{"compound": "hafnium silicide (HfSi₂)", "space_group": "#63", "system": "C49 structure, axes c < a < b, in tension along [010], other stresses relaxed", "method": "DFT (PBEsol)", "remark": "the same calculation in r2SCAN missed its lab check", "ideal tensile strength (first peak of the true stress) [GPa]": 19.6}
{"compound": "bare TiC(100)", "system": "ordered monolayer of the carboxylic acid C13H26O2 (R-COOH → RCOO* + ½ H2, R = dodecyl), 4.29 molecules per nm², 2 per cell", "method": "r²SCAN+rVV10 on rev-vdW-DF2 geometries", "remark": "not checked against measurements", "reaction energy per molecule (from the uncoated surface and the gas, negative if favourable) [eV]": -2.01, "work function of the uncoated surface [eV]": 4.55}
{"compound": "4H-SiC", "system": "Na-for-C substitution, 4H, Na_C(h), off-center and interstitial-plus-vacancy-like, charge +2, 1 unpaired electron, [Na_C] = 1e20 cm⁻³, free-carrier scattering not included", "method": "r²SCAN + T-matrix and Boltzmann transport", "remark": "this method missed its lab check on dopants that give free carriers; the defect's scattering is probably a little low; leaves out scattering by the defect's spin or reorientation", "mean phonon-defect scattering rate (2 THz) [ns⁻¹]": 1.7, "mean phonon-defect scattering rate (3 THz) [ns⁻¹]": 73, "mean phonon-defect scattering rate (4 THz) [ns⁻¹]": 160, "mean phonon-defect scattering rate (6 THz) [ns⁻¹]": 140, "mean phonon-defect scattering rate (8 THz) [ns⁻¹]": 150, "mean phonon-defect scattering rate (12 THz) [ns⁻¹]": 150}
{"compound": "AlHCl on η2-CuAl(001), Al/Cu termination, axes chosen so that b < c < a", "method": "rev-vdW-DF2", "shortest bond from adsorbate Al to surface Cu [Å]": 2.58, "shortest bond from adsorbate Al to surface Al [Å]": 2.66, "shortest bond from adsorbate H to surface Al [Å]": 1.73, "Al-Cl bond length within the adsorbate [Å]": 2.14, "Al-H bond length within the adsorbate [Å]": 1.74}
{"compound": "amorphous Ga-Zn oxide (Ga:Zn = 2:1)", "system": "O atom (bonded to 2 Ga and 2 Zn; 3.33 Å from the defect) at interstitial H (charge -1; as a hydroxyl; nearest metals Ga at 2.4 Å, Zn at 2.7 Å, Ga at 2.7 Å, Ga at 3.0 Å and Zn at 3.1 Å)", "method": "r2SCAN meta-GGA", "remark": "not checked against measurements; a learned potential made the glass; metals trap two of the electrons; without the cell's charged background, about 0.2 eV higher per unit of positive charge; with the core hole its sign may differ", "initial-state O 1s binding-energy shift (relative to its element's mean in the defect-free film) [eV]": -0.44, "initial-state O 1s binding-energy shift (relative to the same atom without the defect) [eV]": -0.58}
{"compound": "a-In–Ga–Zn–O with cation ratio In:Ga:Zn = 2:3:1", "system": "O atom (bonded to 3 In and 1 Zn; 2.78 Å from the defect) at interstitial H (charge -1; as H on metal; nearest metals Ga at 1.7 Å, In at 1.9 Å, Ga at 2.8 Å, Ga at 3.0 Å and Ga at 3.0 Å)", "method": "r2SCAN meta-GGA", "remark": "such values missed their lab check; a learned potential made the glass; usually not the lowest form at this charge", "quadrupole coupling C_Q of ¹⁷O [MHz]": 2.97, "field-gradient asymmetry η": 0.85}
{"compound": "abstraction NbF₅(g) + GeH₃(g) → NbF₄(g) + GeH₃F(g)", "method": "r²SCAN-D4//ωB97X-D3(BJ)", "remark": "the same calculation in ωB97M-V missed its lab check on activation energies; the saddle lies below the separated products", "activation enthalpy at 298 K (from separated reactants, doublet path) [kJ/mol]": 6.6}
{"compound": "zircon-type HfSiO₄", "system": "vanadium-for-Hf substitution", "method": "r2SCAN meta-GGA", "Bader charge of the V atom (defect charge +1) [e]": 2.39, "Bader charge of the V atom (defect charge 0) [e]": 2.27, "Bader charge of the V atom (defect charge -1) [e]": 2.03, "Bader charge of the V atom (defect charge -2) [e]": 1.58}
{"compound": "HfO₂(001) (monoclinic, fluorinated, bridging F: 7.6 nm⁻²)", "system": "C atom (bonded to 2 O and C) of intact adsorbed acetic acid, adsorbed at an areal density of 0.95/nm²", "method": "r²SCAN on r²SCAN+rVV10 geometries", "remark": "one of several forms of this termination; the surface is metastable, as it has a lower form", "Bader charge of C (ground state) [e]": 1.59}
{"compound": "Al(CH₂CHCH₂)Cl* → AlCl* + CH₂CHCH₂* on Al-terminated NiAl(100)", "method": "rev-vdW-DF2", "remark": "this method puts whole depositions too far uphill", "reaction energy (each species adsorbed separately) [eV]": -0.76}
{"compound": "reaction HfCpCl3* + H* → HfCpCl2* + HCl* on Si-terminated HfSi(210) (axes b < c < a)", "method": "rev-vdW-DF2", "remark": "this method missed its lab check; a reactant or product has no intact minimum", "activation barrier from the separately adsorbed reactants [eV]": 2.00}
{"compound": "a-In–Ga–Zn–O with cation ratio In:Ga:Zn = 5:1:3", "system": "O atom (bonded to 3 In and 1 Zn; to 2 In and 1 Zn without the defect; 3.93 Å from the defect) at interstitial H (charge +1; as a hydroxyl; nearest metals Ga at 2.3 Å, In at 2.5 Å, Ga at 2.8 Å, In at 2.9 Å and Zn at 3.0 Å)", "method": "LAK on r²SCAN geometries", "remark": "such values missed their lab check; a learned potential made the glass; includes a lasting rearrangement of the glass", "quadrupole coupling C_Q of ¹⁷O [MHz]": -2.31}
{"compound": "bixbyite In2O3", "space_group": "Ia-3", "system": "Mo on In's site next to interstitial O, in its lowest form at each charge", "method": "DD-r²SCAN", "remark": "not checked against measurements", "lowest principal value of the elastic dipole (positive if it expands the crystal) (charge +1, Fermi level at the valence band top) [eV]": -2.4, "middle principal value of the elastic dipole (positive if it expands the crystal) (charge +1, Fermi level at the valence band top) [eV]": 3.1, "highest principal value of the elastic dipole (positive if it expands the crystal) (charge +1, Fermi level at the valence band top) [eV]": 5.4}
{"compound": "NH₂ adsorbed on bare rutile-phase SnO₂(110)", "system": "adsorbed as the whole molecule, 0.78 per square nanometre", "method": "HSE06-D3//r²SCAN+rVV10", "remark": "not checked against measurements; depends on the slab's thickness", "adsorption energy (negative if bound) [eV]": -1.63}
{"compound": "amorphous Ga-Zn oxide (Ga:Zn = 1:2)", "system": "Zn atom (bonded to 4 O; 3.74 Å from the defect) at an O vacancy (charge 0; the missing O was bonded to 3 Ga; nearest metals Ga at 1.4 Å, Ga at 1.7 Å, Ga at 2.4 Å, Zn at 3.4 Å and Zn at 3.7 Å)", "method": "r2SCAN meta-GGA", "remark": "not checked against measurements; a learned potential made the glass; includes a lasting rearrangement of the glass; with the core hole its sign may differ", "initial-state Zn 1s binding-energy shift (relative to its element's mean in the defect-free film) [eV]": -0.27, "initial-state Zn 1s binding-energy shift (relative to the same atom without the defect) [eV]": -0.28}
{"compound": "Ruddlesden-Popper-type Sr₅Zr₄O₁₃", "system": "Cmc2_1, fully optimized at zero pressure, axes referred to the Ruddlesden-Popper aristotype, a ≤ b", "method": "PBEsol on r²SCAN+rVV10 geometries", "remark": "not checked against measurements", "mean Born effective charge of Sr along a [e]": 2.45, "mean Born effective charge of Sr along b [e]": 2.45, "mean Born effective charge of Sr along c [e]": 2.56, "mean Born effective charge of Zr along a [e]": 5.89, "mean Born effective charge of Zr along b [e]": 5.89, "mean Born effective charge of Zr along c [e]": 5.60}
{"compound": "Ru-Al compound Ru₂Al₃", "space_group": "#139", "system": "vacancy-assisted Mo migration, Ru-site substitutional–vacancy pair, vacancy also on the Ru site", "method": "r2SCAN meta-GGA", "remark": "not checked against measurements", "solute-vacancy binding energy (positive if they attract) [eV]": 0.25}
{"compound": "Co", "space_group": "#194", "system": "freestanding (0001) thin film (t = 0.79 nm), thickness: 4 atomic layers, top-side adsorbate: ordered H at 9.6 atoms/nm², temperature: 300 K, transport direction: [112̄0], partitioning: atomic-sphere projection", "method": "DFT (PBEsol)", "share of the ballistic conductance (on the adsorbed H) [%]": 0.5, "share of the ballistic conductance (layer 1 from the top) [%]": 28.7, "share of the ballistic conductance (layer 2 from the top) [%]": 23.8, "share of the ballistic conductance (layer 3 from the top) [%]": 21.7, "share of the ballistic conductance (layer 4 from the top) [%]": 25.3}
{"compound": "clean AlN(101̄0)", "system": "ordered monolayer of the phosphonic acid C6H7O3P (R-PO(OH)2 → RPO3H* + H*, R = phenyl, H* on a surface anion), 2.59 molecules/nm², 2 per cell", "method": "rev-vdW-DF2", "remark": "this kind of calculation missed its lab check; protons moved, so the layer isn't quite the equation's product", "monolayer thickness (from the uncoated surface's top atom to the molecules', not counting H) [Å]": 6.6}
{"compound": "hexagonal La₂O₃", "system": "Mn-for-La substitution, charge +2, spin 1, about C3v symmetry, nucleus: La with 7 O at 2.35 to 2.73 Å, 4.03 Å from the atom with the most spin, mean of 6 alike", "method": "PBEsol on HSE06 geometries", "net spin on the atom (in its Voronoi cell) [electrons]": 0.001}
{"compound": "third transition state in the aqueous cleavage of the Si-Si bond of Si(NH2)3-SiH3 (a cluster model of silicon-rich nitride) by water", "system": "3 further explicit waters, in pure water, associative path; at this point: H transfer", "method": "ωB97M-V/SMD//B3LYP-D4", "intrinsic atomic orbital charge on the central Si [e]": 1.81, "intrinsic atomic orbital charge on the leaving Si [e]": -0.04}
{"compound": "gold (100) surface, bare before adsorption, with 23.8 × 10¹⁴ H atoms/cm² adsorbed", "system": "removal of one surface atom as AuH(g), lateral cell area of 1.34 nm²", "method": "RPBE//r²SCAN+rVV10", "remark": "not checked against measurements; a rebuilt layer, which a real surface needn't reach; an upper bound", "removal energy (at the easiest site found, with any ligands taken from the surface) [eV]": 1.03}
{"compound": "dissociation of adsorbed Ta(CH₃O)₄ into adsorbed Ta(CH₃O)₃ and CH₃O on Al-terminated Al₃Ta(110) with 10.8 preadsorbed O atoms per nm²", "system": "simulation cell of 1.4 nm² in the surface plane", "method": "RPBE//rev-vdW-DF2", "remark": "the layer has a lower arrangement that the search missed; the barrier may be too high, as the path starts above the reactants' lowest state; the saddle has no imaginary mode on a rigid slab; the surface itself rearranges; counts from the reactant's rearranged layer; the barrier may be too low, as DFT didn't follow the whole path", "energy of the transition state less that on the clean surface, both relative to the gas [eV]": 0.19}
{"compound": "inward diffusion of N at the Si-terminated NbSi2(10-12) surface", "system": "the most weakly bound atom of an adsorbed layer of 4.9 N atoms/nm² (5 per cell), with the others left on the surface, from its most stable site on the surface to that up to 2.15 Å deep", "method": "r²SCAN+rVV10 on rescaled rev-vdW-DF2 geometries", "remark": "not checked against measurements", "overall barrier (without zero-point energy) [eV]": 1.35}